Relaxed structures from a DFT study of interstitial O near the interface of amorphous Al2O3 on amorphous InGaZn4O7

They can include metastable forms and reference structures, such as a clean host or a free molecule. Learned potentials proposed many of the starting structures, and made any amorphous part.

A periodic cell (Al104Ga22In22O311Zn88), relaxed in HSE06:
547
Lattice="11 11 0 -11 11 0 0 0 25.5228" pbc="T T T"
Zn 3.506 4.387 0.032
O 2.169 11.301 0.018
Al 3.612 12.324 0.061
O -5.594 14.724 0.054
Zn 3.558 15.353 0.051
Zn 0.652 1.463 0.196
O -2.436 7.748 0.175
Zn 0.532 12.293 0.19
O 5.516 14.881 0.182
O -2.463 18.721 0.185
Al -0.327 15.528 0.334
Al -0.393 4.651 0.383
Zn 2.217 6.989 0.377
Zn -0.494 7.926 0.425
Zn 5.081 8.622 0.383
Zn -5.923 8.656 0.354
Zn 2.215 17.913 0.402
Ga -4.355 11.465 0.502
Ga 6.634 11.476 0.518
Zn -0.508 18.806 0.544
O -3.979 9.702 0.563
O 6.981 9.703 0.588
In -3.435 16.802 0.633
In -3.477 5.83 0.67
O -7.812 8.806 0.788
O 3.194 8.834 0.781
O 2.982 5.622 1.421
O -5.021 7.206 1.409
O 6.014 7.172 1.419
Zn -2.399 13.293 1.394
Zn 8.652 13.255 1.418
O -7.019 12.759 1.492
O 2.983 16.554 1.454
O 3.959 12.853 1.71
O -0.519 1.554 1.822
O -0.591 12.533 1.83
O -3.278 14.988 2.017
O -3.208 3.941 2.06
O 0.861 7.61 2.101
In -3.267 8.441 2.11
In 7.744 8.425 2.119
O -4.12 12.349 2.095
O 6.873 12.339 2.12
O -0.164 15.428 2.124
O 0.868 18.532 2.143
O -0.168 4.516 2.158
In -5.337 14.141 2.179
In 5.74 14.182 2.268
Zn 4.454 6.512 2.372
Zn 4.444 17.512 2.375
Zn 1.362 5.706 2.581
O -2.405 6.567 2.556
Zn -8.654 8.879 2.629
Zn 2.365 8.903 2.623
Zn 1.344 16.641 2.596
O -2.297 17.584 2.569
O -9.289 10.7 2.761
Zn -0.292 10.881 2.806
Zn 10.774 10.865 2.779
O -1.475 9.346 2.95
Ga -7.917 11.94 2.881
O -1.461 20.358 2.932
O 1.672 10.681 3.06
Ga 3.052 11.954 3.064
Zn 0.352 2.782 3.154
Zn 0.323 13.753 3.167
O -6.123 15.842 3.254
O 4.892 15.871 3.306
Zn -0.509 7.698 3.549
In -2.056 4.808 3.629
O -7.223 7.893 3.63
O 3.797 7.902 3.618
O -4.06 9.571 3.635
O 6.954 9.567 3.629
In -2.069 15.795 3.615
Zn -0.53 18.683 3.567
O 2.227 2.437 3.683
O -6.613 11.011 3.787
Zn -4.702 11.631 3.834
O 2.173 13.441 3.808
O 4.395 11 3.855
Zn 6.3 11.628 3.861
O -5.492 13.526 4.327
O 1.975 5.446 4.441
Zn 5.291 8.925 4.436
Zn -5.747 8.951 4.426
O 5.528 13.536 4.368
O 1.954 16.437 4.464
In 3.461 3.823 4.593
Ga -2.377 9.999 4.592
Ga 8.644 10.004 4.567
In 3.457 14.85 4.621
O -0.778 3.37 4.696
O -0.806 14.367 4.692
Zn -5.242 5.721 4.834
O -0.741 11.145 4.792
O 10.281 11.155 4.767
Zn -5.239 16.686 4.786
O 0.926 8.368 4.871
O 0.902 19.374 4.879
O -1.032 6.29 5.005
Zn 2.61 7.298 5.075
O -1.043 17.265 5.053
Zn 2.584 18.303 5.084
Zn 1.005 10.316 5.213
O -3.417 5.01 5.279
O -3.35 11.417 5.347
O 7.681 11.418 5.341
O -3.426 15.988 5.253
Zn -10.115 10.279 5.433
O 6.338 7.334 5.54
O -4.654 7.37 5.565
In 0.397 4.823 5.726
Zn 4.262 11.448 5.745
Zn -6.777 11.503 5.653
In 0.381 15.799 5.748
O -2.073 19.603 5.731
O -2.077 8.609 5.761
Ga -2.878 6.848 5.893
Zn -1.588 12.547 5.926
Zn 9.423 12.562 5.907
Ga -2.885 17.843 5.886
O -6.36 15.629 6.054
O 4.64 15.639 6.084
O -5.979 9.748 6.188
O 5.122 9.732 6.195
O -8.603 11.226 6.212
O 2.407 11.216 6.219
In -4.566 14.205 6.161
In 6.44 14.217 6.184
In -0.265 7.925 6.594
In -0.289 18.882 6.615
O 1.809 3.58 6.67
O 1.801 14.581 6.699
O 3.245 7.733 6.843
Zn -4.419 10.812 6.889
Zn 6.655 10.807 6.91
O 3.24 18.723 6.851
O 5.378 12.449 7.028
O -5.663 12.463 6.981
Zn 1.529 12.662 7.046
Zn 1.524 1.668 7.054
O -2.824 13.45 7.141
O 8.181 13.445 7.138
Zn -5.659 8.129 7.22
Zn 5.312 8.117 7.211
O 0.563 6.154 7.41
Zn -8.155 9.599 7.419
O 0.568 17.137 7.441
O 0.711 20.484 7.433
O 0.721 9.47 7.478
Zn 2.747 9.581 7.468
O -0.301 1.46 7.593
O -0.299 12.486 7.592
O -2.262 6.903 7.714
O -2.256 17.928 7.714
Zn 4.69 5.128 7.941
Zn 4.68 16.116 7.971
Zn 2.326 6.785 8.229
O 6.247 15.034 8.194
O -4.737 15.062 8.166
Zn 2.333 17.791 8.246
O -4.26 9.631 8.414
Zn -1.306 2.851 8.538
Ga 1.975 3.846 8.522
O -5.403 6.754 8.538
O 5.61 6.766 8.529
O 6.792 9.688 8.471
Ga 1.972 14.842 8.548
Zn 0.031 10.843 8.633
Zn -6.754 12.207 8.568
Zn 4.238 12.181 8.583
Zn -1.293 13.865 8.55
Zn 0.047 21.828 8.659
Zn -3.698 5.623 8.832
Zn -3.99 13.403 8.805
Zn 6.986 13.355 8.801
Zn -3.683 16.64 8.831
Zn -0.757 5.717 8.948
O -7.15 10.324 8.935
O 3.832 10.303 8.92
O -8.437 13.133 8.897
O 2.567 13.128 8.91
Zn -0.729 16.717 8.986
O 3.128 5.13 9.099
In -2.685 8.513 9.106
In 8.338 8.529 9.14
O 3.12 16.129 9.131
O -2.216 4.464 9.332
O -2.2 15.48 9.344
O 0.398 4.015 9.412
O 0.409 15.013 9.461
O -1.517 10.135 9.665
O 9.525 10.128 9.721
O 2.362 7.753 9.84
O -5.3 12.435 9.918
O 5.677 12.407 9.949
O 2.361 18.761 9.855
Zn -5.305 10.248 10.07
Zn 5.72 10.257 10.108
O 8.556 13.042 10.077
O -2.426 13.063 10.087
O 1.164 10.978 10.242
O -0.547 7.131 10.251
O -9.811 10.974 10.257
O -0.531 18.14 10.276
O -3.461 7.1 10.398
Zn -5.471 7.281 10.401
Zn 5.535 7.295 10.39
O -3.45 18.104 10.413
In -8.139 9.628 10.701
In 2.851 9.624 10.689
Ga -2.446 11.379 10.797
Ga 8.584 11.38 10.843
Ga 1.092 7.272 11.042
In -8.837 12.703 10.979
In 2.14 12.698 10.983
Ga -2.585 3.676 11.101
Ga -2.551 14.703 11.12
Ga 1.107 18.28 11.073
Zn 3.484 5.113 11.233
O -6.231 8.85 11.244
O 4.768 8.859 11.237
Zn 3.479 16.116 11.244
Zn -0.232 9.957 11.349
Zn 0.402 4.4 11.373
O -3.837 10.404 11.352
O 7.192 10.403 11.394
Ga -5.573 13.494 11.39
Ga 5.398 13.475 11.408
O -4.368 14.915 11.36
O 6.6 14.896 11.363
Zn 0.424 15.427 11.425
Zn -0.194 20.993 11.424
O -7.278 14.193 11.476
O 3.7 14.192 11.518
Zn -2.014 6.968 11.711
Zn -2.003 17.984 11.734
O -1.409 4.933 11.823
O -7.501 11.334 11.829
O 3.466 11.322 11.831
O 4.959 6.159 11.936
O -1.387 15.967 11.862
O 1.705 5.778 12.022
O -6.053 6.161 11.96
O 1.196 8.826 12.014
O -1.217 11.411 12.147
O 1.726 16.802 12.082
O 1.22 19.825 12.054
O 0.749 2.668 12.159
O 9.821 11.459 12.18
O 0.725 13.665 12.159
O -1.598 8.673 12.613
O -1.571 19.673 12.663
Zn -4.531 5.304 12.784
Zn -4.501 16.341 12.772
O -2.547 2.634 12.897
O -2.495 13.67 12.908
Zn -6.253 7.88 12.993
Zn 4.727 7.86 12.978
Zn -3.245 9.609 13.011
Zn 7.753 9.587 13.044
Ga -0.802 2.008 13.147
O -5.333 12.662 13.129
Ga -0.8 12.941 13.084
O 5.614 12.64 13.154
Al -6.847 11.571 13.421
Al 4.088 11.554 13.435
O -3.006 6.256 13.603
O -2.973 17.282 13.631
Zn 0.021 8.63 13.66
Zn 0.043 19.595 13.708
Zn -1.346 5.295 13.768
Zn -1.307 16.333 13.825
O 2.985 7.557 13.852
O 3.051 18.587 13.944
Al 1.965 6.097 13.983
Zn 1.6 2.703 14.126
O 0.172 6.713 14.148
O -4.637 8.346 14.116
O 6.334 8.347 14.101
Ga 7.113 13.42 14.128
Ga -3.857 13.469 14.122
Zn -6.658 14.303 14.099
Zn 4.304 14.268 14.085
Al 2.054 17.125 14.072
O 2.745 4.467 14.186
Zn 1.54 13.76 14.169
O -6.74 10.029 14.347
O -7.768 12.704 14.292
O 3.153 12.7 14.276
O -4.779 15.117 14.322
O 6.186 15.073 14.346
O 2.756 15.486 14.275
O 0.286 17.716 14.315
O 0.209 1.282 14.447
O -0.468 3.752 14.364
O 4.213 10.009 14.353
O 0.169 12.294 14.436
O -0.374 14.835 14.428
O -3.743 10.65 14.609
O 7.223 10.632 14.636
O 1.24 9.661 14.825
O 1.248 20.665 14.826
Al 2.846 8.925 14.94
Al -3.406 7.334 14.972
Al -8.125 8.995 14.986
Al -3.439 18.351 14.992
Al -5.175 9.789 15.255
Al 5.779 9.775 15.262
Al -10.612 11.023 15.571
Al 0.38 11.035 15.555
O -1.902 7.837 15.82
O -3.195 12.919 15.783
O 7.79 12.882 15.786
O 1.717 6.007 15.882
O -2.002 18.899 15.888
O 4.325 5.743 15.981
Al 0.097 6.759 15.98
O -1.267 10.446 15.96
O 9.739 10.476 16.017
Al -2.853 11.214 15.987
Al 8.124 11.177 16.011
Al -0.233 3.814 16.08
Al 2.907 4.54 16.085
Al -0.191 14.848 16.144
Al -5.101 15.817 16.054
Al 5.913 15.784 16.061
O 4.389 16.721 16.061
O 1.921 17.087 16.073
Al 0.289 17.765 16.137
O 1.502 3.282 16.209
O -6.315 14.306 16.15
O 4.597 14.257 16.178
Al 3.015 15.452 16.183
O -4.219 17.414 16.228
O -4.108 6.37 16.252
O 1.531 14.304 16.291
O -0.944 5.437 16.541
O -5.587 11.197 16.537
O 3.169 8.401 16.58
O 5.331 11.178 16.564
O -7.824 8.581 16.659
O -4.628 8.891 16.7
O 6.294 8.894 16.712
O -0.821 16.494 16.657
O -3.618 4.149 16.972
Al -1.251 8.992 16.966
O -3.553 15.213 16.957
Al -1.26 20.001 17.003
O 0.335 8.197 17.052
O -9.971 11.506 17.057
O 0.923 11.58 17.05
Al -6.05 12.839 17.074
Al 4.861 12.794 17.131
O 0.36 19.267 17.117
O -1.127 2.881 17.207
O -1.126 13.942 17.251
Al 3.564 6.533 17.421
Al 3.477 17.509 17.439
Al 1.667 2.025 17.469
Al -2.501 5.405 17.495
Al 1.642 13.026 17.539
Al -3.003 13.599 17.532
Al 7.988 13.558 17.52
Al -2.39 16.382 17.578
O -3.222 10.988 17.723
O 7.722 10.954 17.745
Al 6.436 7.449 17.802
Al -4.591 7.468 17.823
Al 1.914 8.645 17.828
O -7.641 12.588 17.821
O 3.009 4.805 17.853
Al 1.943 19.782 17.927
Al -4.869 10.24 17.964
Al 6.054 10.226 17.984
O 3.303 12.545 17.952
O 3.084 15.747 17.971
O 6.194 13.332 18.226
O -4.775 13.391 18.234
O 5.06 6.515 18.448
O -5.995 6.583 18.463
O -3.234 6.602 18.588
O 2.461 7.221 18.635
O -3.189 17.61 18.573
O -1.504 9.422 18.669
O 2.412 18.268 18.655
O -1.489 20.445 18.714
O 2.206 10.044 18.819
O 1.117 2.961 18.86
O 1.113 13.943 18.943
O -1.851 4.558 19.041
O -8.748 10.143 19.045
O 8.841 12.865 19.045
Al -0.778 3.078 19.051
O -5.013 8.826 19.09
O 5.977 8.803 19.094
Al -7.553 11.424 19.114
O -2.17 12.894 19.063
Al -0.776 14.077 19.112
O -1.82 15.57 19.125
O -5.833 11.145 19.247
Al -2.043 11.137 19.233
Al 8.907 11.116 19.24
Al 3.324 11.335 19.246
O 5.082 11.12 19.332
Al 2.496 4.231 19.397
Al 2.527 15.182 19.519
Al 5.751 14.093 19.735
Al -5.264 14.123 19.762
O 1.145 5.3 20.049
O -7.021 14.321 20.003
O -4.547 4.691 20.062
Al -2.8 5.601 20.134
Al -5.809 5.931 20.092
Al 5.194 5.907 20.107
O 0.74 8.406 20.125
Al -0.985 8.483 20.052
O 3.958 14.093 20.117
O -4.51 15.699 20.099
O 1.143 16.292 20.078
Al -0.999 19.499 20.107
Al -2.815 16.621 20.172
O 0.732 19.42 20.229
Al 2.062 6.968 20.34
O -0.325 11.244 20.263
Al 1.182 10.136 20.412
O 10.727 11.239 20.373
Al 2.04 17.947 20.362
O -1.641 6.967 20.453
O -3.245 10.823 20.545
O -1.648 17.977 20.489
Al -5.975 8.638 20.575
Al 5.046 8.628 20.59
Al -9.843 10.11 20.622
O 7.757 10.813 20.576
O -7.988 12.265 20.645
O 3.573 16.555 20.649
O 3.551 5.673 20.651
Al -4.903 11.349 20.845
O 2.444 11.411 20.781
O -0.466 3.035 20.888
Al 6.1 11.33 20.867
O -0.459 14.019 20.948
O -7.686 8.28 21.01
O 3.31 8.365 20.993
O 5.857 7.145 21.211
O -5.151 7.162 21.2
O -5.272 13.027 21.158
O 5.921 13.056 21.155
O -8.579 11.181 21.332
Al 0.587 4.348 21.384
Al 0.572 15.358 21.432
O -1.488 9.168 21.624
O -5.773 10.028 21.631
Al -0.304 1.468 21.697
O 5.31 9.972 21.672
Al -0.252 12.415 21.668
O -1.526 20.154 21.674
Al -7.015 13.566 21.776
Al 4.272 13.609 21.852
O 2.191 3.731 22.033
O -2.589 5.51 22.007
O 2.185 14.74 22.042
O -2.632 16.538 22.039
O 1.815 6.654 22.134
Al -1.962 7.27 22.173
Al -2.591 10.476 22.208
O 1.829 17.595 22.159
Al -1.982 18.284 22.212
O 0.949 10.055 22.346
Al 8.412 10.483 22.252
Al 3.277 5.328 22.496
O -1.765 12.115 22.52
O 9.191 12.136 22.532
Al 3.278 16.297 22.524
Al 2.354 11.301 22.568
O 0.885 21.033 22.609
Al -8.007 8.012 22.782
Al 2.969 8.065 22.751
O 3.966 12.124 22.759
O -6.367 15.034 22.773
O 4.714 15.048 22.831
O 1.072 12.591 22.93
O 0.925 1.709 22.999
O -0.173 4.748 22.962
O -3.351 7.884 23.004
O -4.167 11.292 22.96
O 6.829 11.302 23.02
O -0.223 15.783 22.971
Al -5.018 7.18 23.084
Al 5.959 7.183 23.102
O 7.622 7.88 23.059
Al -8.825 11.337 23.114
O 4.195 6.818 23.171
O -7.178 12.255 23.151
O 4.22 17.768 23.177
O -0.563 7.477 23.259
Al -2.06 15.55 23.335
O -0.588 18.45 23.315
Al -2.043 4.57 23.355
Al -0.384 9.294 23.352
Al -5.935 10.47 23.398
Al 5.067 10.553 23.393
O -3.466 14.348 23.364
O 7.554 14.371 23.424
O -7.687 9.707 23.542
O 3.25 9.846 23.494
Al -3.117 12.631 23.534
Al -0.426 20.243 23.537
Al 7.873 12.65 23.57
Al 0.827 6.37 23.655
Al 0.805 17.315 23.675
Al 1.461 3.379 23.784
Al 1.646 14.231 23.772
O -2.038 9.924 23.87
O 8.94 9.929 23.937
Al -5.02 15.152 23.928
Al 6.036 15.2 24.017
O 2.241 5.119 24.064
O -5.212 8.817 24.072
O 5.74 8.846 24.099
O 2.268 16.042 24.1
O -4.472 5.857 24.213
O 1.93 7.874 24.222
O -4.517 16.809 24.221
O 1.927 18.781 24.242
Al -3.288 8.856 24.539
Al 7.67 8.862 24.573
O 3.018 13.699 24.76
O 2.686 2.786 24.945
Al -8.901 9.45 25.015
Al 2.116 9.569 25.005
O 0.195 3.225 25.106
O -1.969 4.826 25.116
O 0.29 9.547 25.067
O -8.87 11.304 25.067
O -5.922 11.286 25.081
O 5.038 11.392 25.095
O 0.387 14.116 25.096
O -1.937 15.692 25.116
Al -7.321 12.396 25.222
O 0.286 20.408 25.23
O -2.998 12.452 25.256
O 7.995 12.456 25.288
O 0.331 6.173 25.426
O 0.333 17.093 25.447
